First-principles data

We ran r2SCAN+D3(BJ)-ATM on mercury-site gold (site 1 of 2) in MgCd2Hg2Te5 in No. 8 (1/6 substitution) and found that its ΔE_sub is 0.94 eV. When Cd substituting for Cr in Cr3Ge in Pm-3n (1 in 24) is calculated with r²SCAN (remark: doubtful: it includes the strain energy of another functional's geometry), the ΔE_sub is 2.81 eV. We ran HSE on iridium-site cobalt in BaIr2RhGa4 in No. 166 (1/8 substitution) and found that its ΔE_sub is 1.70 eV. When copper-site silver in HfCu4Al in No. 216 (1/16 substitution) is calculated with GGA-PBEsol, the ΔE_sub is 0.71 eV. When P substituting for O in Ba3NiN2O in P4/mmm (1 in 4) is calculated with r²SCAN (remark: doubtful), the ΔE_sub is 4.41 eV. When gallium-site lead (site 2 of 3) in Y2PdAu3Ga4 in No. 21 (1/12 substitution) is calculated with PET-OMat-S (machine-learned potential), the ΔE_sub is 1.09 eV. We ran HSE on titanium-site hafnium (next to 4 Ir, 4 Rh and 4 Ti) in Ti3IrRh2 in No. 123 (1/12 substitution) (remark: doubtful: it includes the strain energy of another functional's geometry) and found that its ΔE_sub is 0.03 eV. We ran HSE on scandium-site magnesium in Sc2Mn3Al in No. 166 (1/8 substitution) (remark: doubtful: the cell isn't fully relaxed) and found that its ΔE_sub is 0.71 eV. We ran GGA-PBEsol on hafnium-site tantalum in GeHfO3 in No. 160 (1/9 substitution) (remark: doubtful) and found that its ΔE_sub is 3.35 eV. We ran r²SCAN on silicon-site germanium in Ba5Ga5Si in No. 187 (1/4 substitution) and found that its ΔE_sub is -0.59 eV. We ran r²SCAN on antimony-site lead in CuSbSnS4 in No. 74 (1/4 substitution) and found that its ΔE_sub is -0.31 eV. We ran LAK on yttrium-site tantalum in YRuSn3 in No. 107 (1/5 substitution) (remark: doubtful: it includes the strain energy of another functional's geometry) and found that its ΔE_sub is 4.19 eV. When Ag substituting for Au (next to 12 Au) in RhAu7 in Fm-3m (1 in 28) is calculated with optB88-vdW (remark: doubtful: it includes the strain energy of another functional's geometry), the ΔE_sub is -0.27 eV. When thallium-site indium in PdAgTl2Cl6 in No. 87 (1/6 substitution) is calculated with vdW-DF-C09 (remark: doubtful: it includes the strain energy of another functional's geometry), the ΔE_sub is 0.43 eV. When Cd substituting for Ag in BaAgSb in P63/mmc (1 in 8) is calculated with HSE (remark: doubtful: it includes the strain energy of another functional's geometry), the ΔE_sub is 0.78 eV. We ran HSE on Bi substituting for Sn (site 1 of 2) in CaRu4Sn6 in I-42m (1 in 18) and found that its ΔE_sub is 0.21 eV. We ran GGA-PBEsol on ruthenium-site iron in YRu2Ga2C in No. 123 (1/8 substitution) and found that its ΔE_sub is 0.15 eV. When antimony-site indium in Ca2Pd3Sb in No. 194 (1/6 substitution) is calculated with GGA-PBEsol, the ΔE_sub is 0.64 eV. When magnesium-site indium in MgZrRh in No. 129 (1/18 substitution) is calculated with r2SCAN+SOC (remark: doubtful: it includes the strain energy of another functional's geometry), the ΔE_sub is -0.22 eV. When phosphorus-site germanium (site 2 of 2) in CsSiP2O7F in No. 4 (1/8 substitution) is calculated with r²SCAN, the ΔE_sub is 5.07 eV. We ran BEEF-vdW on copper-site silver in CaCu2O3 in No. 59 (1/16 substitution) (remark: doubtful: it includes the strain energy of another functional's geometry) and found that its ΔE_sub is 0.87 eV. We ran r²SCAN on cobalt-site copper in cubic Laves phase TiCo2 (1/16 substitution) and found that its ΔE_sub is 0.35 eV. When nitrogen-site carbon (site 5 of 5) in Sc3In3Ga2N8 in No. 12 (1/24 substitution) is calculated with PET-OMat-S (machine-learned potential), the ΔE_sub is 2.82 eV. When Hf substituting for Nb in TaNb in Fd-3m (1 in 16) is calculated with SOGGA, the ΔE_sub is 0.27 eV.